- solid Y(C5Me5)2(C6H8N) (C6H8N has SMILES Cc1ccc(C)[n-]1), molecular crystal, space group P21/c, 4 formula units per primitive cell: r2SCAN-D4//rev-vdW-DF2 (remark: the same calculation in rev-vdW-DF2 missed its lab check on differences between like compounds) static sublimation energy (no vibrations) 132.7 kJ/mol, sublimation enthalpy at 298 K (estimated as the static energy minus 2RT) 127.7 kJ/mol, D4 dispersion part of the static sublimation energy 90.7 kJ/mol
- sublimation Au2(C10H17N2)2(s) → Au2(C10H17N2)2(g) (C10H17N2 has SMILES CC1(C)CC2CC(C)(C)[N-]C2=N1), Pbca molecular crystal, 4 f.u. per primitive cell: r2SCAN-D4//rev-vdW-DF2 (remark: the same calculation in rev-vdW-DF2 missed its lab check on differences between like compounds) static sublimation energy (no vibrations) 149.3 kJ/mol, sublimation enthalpy at 298 K (estimated as the static energy minus 2RT) 144.3 kJ/mol, D4 dispersion part of the static sublimation energy 95.2 kJ/mol
- crystalline Ti(C₅H₅)Cl₃, crystalline molecular solid, P21/m symmetry, primitive-cell Z = 2: r2SCAN+rVV10//rev-vdW-DF2 (remark: the same calculation in rev-vdW-DF2 missed its lab check on differences between like compounds) static sublimation energy (no vibrations) 91.1 kJ/mol, sublimation enthalpy at 298 K 85.5 kJ/mol
- the sublimation 1/2 Rh2(C8H10F3N2)4(s) → RhC16F6H20N4(g) (C8H10F3N2 has SMILES CC(C)(C)c1cc(C(F)(F)F)[n-]n1), molecular crystal, space group I41/a, 2 formula units per primitive cell, an ordered model of a disordered crystal: rev-vdW-DF2 (remark: this method missed its lab check on differences between like compounds; this functional's sublimation energies depend on the pseudopotentials) static sublimation energy (no vibrations) 354.6 kJ/mol, sublimation enthalpy at 298 K (estimated as the static energy minus 2RT) 349.6 kJ/mol
- solid W(C5Me5)(C4H6)(NO) (C4H6 has SMILES C=CC=C), molecular crystal, P21/c symmetry, primitive-cell Z = 4, hypothetical structure with the Mo analogue as template: PBE0-D4//rev-vdW-DF2 (remark: the same calculation in rev-vdW-DF2 missed its lab check on differences between like compounds) static sublimation energy (no vibrations) 106.5 kJ/mol, sublimation enthalpy at 298 K (estimated as the static energy minus 2RT) 101.5 kJ/mol, D4 dispersion part of the static sublimation energy 101.9 kJ/mol
- solid form of Ti(C₁₂H₂₃P)₂Cl₄ containing the C₁₂H₂₃P moiety (SMILES C₁CCC(PC₂CCCCC₂)CC₁), crystalline molecular solid, P21/c symmetry, primitive-cell Z = 2: PBE0-D4//rev-vdW-DF2 (remark: the same calculation in rev-vdW-DF2 missed its lab check on differences between like compounds) static sublimation energy (no vibrations) 173.5 kJ/mol, sublimation enthalpy at 298 K (estimated as the static energy minus 2RT) 168.5 kJ/mol, D4 dispersion part of the static sublimation energy 194.4 kJ/mol
- sublimation 1/2 Ga2(C2H7N2)2H4(s) → GaC2H9N2(g) (C2H7N2 has SMILES CN(C)[NH-]), molecular crystal, space group Cc, 2 formula units per primitive cell: rev-vdW-DF2 (remark: this method missed its lab check on differences between like compounds; this functional's sublimation energies depend on the pseudopotentials) static sublimation energy (no vibrations) 135.6 kJ/mol, sublimation enthalpy at 298 K 128.2 kJ/mol
- sublimation 1/4 Cu4(C6H15SSi)4(s) → CuC6H15SSi(g) (C6H15SSi has SMILES CC(C)(C)[Si](C)(C)[S-]), crystalline molecular solid, P1̄ symmetry, primitive-cell Z = 2: rev-vdW-DF2 (remark: this method missed its lab check on differences between like compounds; this functional's sublimation energies depend on the pseudopotentials) static sublimation energy (no vibrations) 262.1 kJ/mol, sublimation enthalpy at 298 K (estimated as the static energy minus 2RT) 257.2 kJ/mol
- sublimation Ga3(NMe2)3H6(s) → Ga3(NMe2)3H6(g), crystalline molecular solid, P21/c symmetry, primitive-cell Z = 4: r2SCAN-D4//rev-vdW-DF2 (remark: the same calculation in rev-vdW-DF2 missed its lab check on differences between like compounds) static sublimation energy (no vibrations) 89.1 kJ/mol, sublimation enthalpy at 298 K 85.5 kJ/mol, D4 dispersion part of the static sublimation energy 57.3 kJ/mol
- crystalline W(C₅H₅)(CO)₃H, crystalline molecular solid, P21/c symmetry, primitive-cell Z = 4: PBE0-D4//rev-vdW-DF2 (remark: the same calculation in rev-vdW-DF2 missed its lab check on differences between like compounds) static sublimation energy (no vibrations) 87.4 kJ/mol, sublimation enthalpy at 298 K 82.4 kJ/mol, D4 dispersion part of the static sublimation energy 81.3 kJ/mol
- solid Ga(C11H24NOS)3 (C11H24NOS has SMILES CCN(CC)CC([O-])CSC(C)(C)C), crystalline molecular solid, P1̄ symmetry, primitive-cell Z = 2: r2SCAN-D4//rev-vdW-DF2 (remark: the same calculation in rev-vdW-DF2 missed its lab check on differences between like compounds) static sublimation energy (no vibrations) 182.5 kJ/mol, sublimation enthalpy at 298 K (estimated as the static energy minus 2RT) 177.6 kJ/mol, D4 dispersion part of the static sublimation energy 130.1 kJ/mol
- the sublimation Al(tmeda)H3(s) → Al(tmeda)H3(g), chain structure, space group P21/c, 4 formula units per primitive cell: r2SCAN-D4//rev-vdW-DF2 (remark: the same calculation in rev-vdW-DF2 missed its lab check on differences between like compounds) static sublimation energy (no vibrations) 114.6 kJ/mol, sublimation enthalpy at 298 K 107.3 kJ/mol, D4 dispersion part of the static sublimation energy 41.3 kJ/mol